Simulation summary

Cu2Cr3SbSe8 [R-3m] | OFR2 | density of states within about 0.4 eV of the Fermi level 0.345 states/eV per atom | spin polarisation near the Fermi level 22.09 % | largest spin moment on one atom 2.951 μB
CSiV3 [No. 62] | LDA | density of states within about 0.4 eV of the Fermi level 0.634 states/eV per atom
Al4TaTi3 [No. 12] | HSE06 | density of states within about 0.4 eV of the Fermi level 0.504 states/eV per atom
Cu4NiPdSi2 [No. 65] | r2SCAN | density of states within about 0.4 eV of the Fermi level 0.335 states/eV per atom | energy of mixing from NiCu2Si and PdCu2Si in the I4/mmm structure 16.78 meV/atom
WTi2IrO8 [Cmm2] | optB88-vdW | density of states within about 0.4 eV of the Fermi level 0.228 states/eV per atom
In3Ga3N4As2 [Cm], neutral In-on-Ga antisite (next to 4 N), 36-atom cell | vdW-DF2 | density of states within about 0.4 eV of the Fermi level 0.083 states/eV per atom
FeNiSn2Zr2 [No. 90] | PBEsol | density of states within about 0.4 eV of the Fermi level 0.822 states/eV per atom
Nb2NiS6 [No. 12], neutral vacancy on the S sublattice (VS) (next to 2 Nb and 1 Ni), 27-atom cell | N12 | density of states within about 0.4 eV of the Fermi level 0.284 states/eV per atom